With DFT-HSE06, we obtain for As substituting for N (AsN) in beta-trisilicon tetranitride [P63/m] (charge -1, spin 1/2, on the N site with 3 Si at a mean 1.74 Å, about C1 symmetry, nucleus: N with 3 Si at 1.70 to 1.77 Å, 1.77 Å from the atom with the most spin) (remark: this charge is never the stable one) a ¹⁴N isotropic hyperfine coupling constant of 49.2 MHz, an axial part b of the ¹⁴N hyperfine interaction (A∥ = a_iso + 2b) of 1.75 MHz, a quadrupolar coupling constant CQ for nitrogen-14 of -2.35 MHz, a quadrupolar asymmetry parameter ηQ of 0.61, a net spin within the atom's Voronoi cell of 0.057 electrons and a s-projected spin magnetization within the atom's PAW sphere of 0.015 electrons.